Simulation summary

ωB97M-V//ωB97X-D3(BJ) run on gaseous NbCl4(NCMe), name: (acetonitrile)tetrachloroniobium (remark: not checked against measurements; a ground state's spin is unsure) finished: adiabatic electron affinity (AEA) for forming the rearranged anion = 2.41 eV
B2GP-PLYP-D3(BJ)//ωB97X-D3(BJ) run on gaseous Zr(NHtBu)(OMe)3, name: (tert-butylamido)trimethoxozirconium (remark: not checked against measurements; the ion is at best metastable) finished: EA (adiabatic) = -0.53 eV, vertical detachment energy of the anion = 0.47 eV
ωB97M-V//ωB97X-D3(BJ) run on gaseous Mo(CO)3, name: tricarbonylmolybdenum finished: EA (adiabatic) = 1.08 eV
CCSD(T)//ωB97X-D3(BJ) run on gaseous CoH(chd), name: (1,3-cyclohexadiene)hydridocobalt (remark: not checked against measurements; spin-contaminated; a ground state's spin is unsure) finished: EA (adiabatic) = 0.63 eV
CCSD(T)//ωB97X-D3(BJ) run on gaseous TeMePh, name: methyl(phenyl)tellurium (remark: not checked against measurements; the ion is at best metastable) finished: adiabatic EA (anion relaxes to weakly associated fragments) = 0.05 eV, VDE of the anion (dissociated into weakly bound fragments) = 2.18 eV
B2GP-PLYP-D3(BJ)//ωB97X-D3(BJ) run on gaseous Co(acac), name: (acetylacetonato)cobalt (remark: not checked against measurements; spin-contaminated; an electronic state is unsure; this method's vertical and adiabatic electronic energies are in an impossible order, so at least one is poor) finished: EA (adiabatic) = 0.61 eV
CCSD(T)//ωB97X-D3(BJ) run on gaseous AlCl3(PMe3), name: trichloro(trimethylphosphine)aluminium (remark: not checked against measurements; the ion is at best metastable; a dipole-bound anion wouldn't show in this basis) finished: adiabatic EA (anion relaxes to weakly associated fragments) = 0.07 eV
B2GP-PLYP-D3(BJ)//ωB97X-D3(BJ) run on gaseous Ga(NH2)(NHtBu)2, name: amidobis(tert-butylamido)gallium (remark: not checked against measurements; the ion is at best metastable) finished: EA (adiabatic) = -0.15 eV, vertical detachment energy of the anion = 0.96 eV